Computed values

rhombohedral ordered In0.5Ga0.5N (space group No. 166), +1.6% biaxial strain in the (10-10) plane, other dimensions held by N12 => energy relative to the unstrained cell 6.606 meV/atom, mean in-plane stress, positive in tension 6.593 GPa
monoclinic PbCd3S4 (space group No. 8), +3% biaxial strain in the (100) plane by DFT (r2SCAN) => energy relative to the unstrained cell 10.09 meV/atom, mean in-plane stress, positive in tension 1.947 GPa
ZnS (space group P3m1), +2.4% biaxial strain in the (0001) plane by Stillinger-Weber (force field) => energy relative to the unstrained cell 6.603 meV/atom, mean in-plane stress, positive in tension 2.320 GPa
RuAl2 (space group Fddd), -1.5% uniaxial strain along [010] by DFT-PBEsol => energy relative to the unstrained cell 3.188 meV/atom, uniaxial stress, positive in tension -4.948 GPa
Hg2SeTe (space group R3m), +4.5% biaxial strain in the (11-20) plane by PET-OMat-S (machine-learned potential) => energy relative to the unstrained cell 25.64 meV/atom, mean in-plane stress, positive in tension 2.512 GPa
monoclinic SrBi2O4 (space group No. 12), +2% uniaxial strain along [001], other dimensions held by r2SCAN+rVV10 => energy relative to the unstrained cell 0.783 meV/atom, uniaxial stress, positive in tension 0.679 GPa
rhombohedral ordered CdS0.25Se0.75 (space group No. 160), -1% biaxial strain in the (0001) plane by r2SCAN+D3(BJ) => energy relative to the unstrained cell 1.535 meV/atom, mean in-plane stress, positive in tension -0.895 GPa
InNbO4 (space group P2/c), +4.5% shear strain between [100] and [010] by PET-MAD-S 1.6 (machine-learned potential) => energy relative to the unstrained cell 4.048 meV/atom, shear stress 2.497 GPa